Simulation summary

Al₃CuPtRu (space group No. 38); r2SCAN; electron-phonon resistivity at 300 K: 31.5 μΩ·cm
Mg2Cu2Al (space group Immm), on the lattice of Mg2Pd2Al; PBEsol; electron-phonon resistivity at 300 K: 7.7 μΩ·cm
Pt₃W₂Nb (space group No. 123); r2SCAN; electron-phonon resistivity at 300 K: 21.3 μΩ·cm
Rh₇Ru (space group No. 225), on the lattice of RuPt7; PBEsol; electron-phonon resistivity at 300 K: 10.7 μΩ·cm
NbZrSi₂ (space group No. 11); r2SCAN; electron-phonon resistivity at 300 K: 32.4 μΩ·cm
Rh₃Ir (space group No. 47); r2SCAN; electron-phonon resistivity at 300 K: 6.2 μΩ·cm
Rh₃Pt (space group No. 65); r2SCAN; electron-phonon resistivity at 300 K: 6.6 μΩ·cm
Sc₂N (space group No. 141); PBEsol; electron-phonon resistivity at 300 K: 74.6 μΩ·cm
PdGaAl (space group F-43m); PBEsol (remark: doubtful: two programs disagree under PBEsol); electron-phonon resistivity at 300 K: 8.0 μΩ·cm
CuNi₂Mo (space group No. 123); PBEsol; electron-phonon resistivity at 300 K: 9.6 μΩ·cm
WVN (space group C2/m); PBEsol; electron-phonon resistivity at 300 K: 39.0 μΩ·cm
Co₄ZrSc (space group No. 216); r2SCAN; electron-phonon resistivity at 300 K: 38.0 μΩ·cm
MgZnGaAl2 (space group I4mm); PBEsol; electron-phonon resistivity at 300 K: 8.5 μΩ·cm
VNb₄ZrN₆ (space group No. 146); r2SCAN; electron-phonon resistivity at 300 K: 50.0 μΩ·cm
Cu₂RuW (space group No. 40); PBEsol; electron-phonon resistivity at 300 K: 38.3 μΩ·cm
W₂VTi (space group No. 216); r2SCAN; electron-phonon resistivity at 300 K: 13.1 μΩ·cm
RhMoZrHf (space group No. 99); r2SCAN; electron-phonon resistivity at 300 K: 26.5 μΩ·cm
HfTaMo4 (space group Cmmm), on the lattice of TiTaMo4; r2SCAN; electron-phonon resistivity at 300 K: 5.1 μΩ·cm
GaMg₂ (space group No. 129), on the lattice of Mg2Si; PBEsol; electron-phonon resistivity at 300 K: 11.1 μΩ·cm
Pd₂BaSb (space group No. 166); PBEsol; electron-phonon resistivity at 300 K: 28.0 μΩ·cm
Ni₃Mo (space group No. 194); r2SCAN; electron-phonon resistivity at 300 K: 32.9 μΩ·cm
Hf₂CCd (space group No. 160), on the lattice of Hf2CSn; PBEsol; electron-phonon resistivity at 300 K: 38.5 μΩ·cm
InCu₂Au₂ (space group No. 12); PBEsol; electron-phonon resistivity at 300 K: 7.1 μΩ·cm
InPdAuLa (space group No. 160); PBEsol; electron-phonon resistivity at 300 K: 32.7 μΩ·cm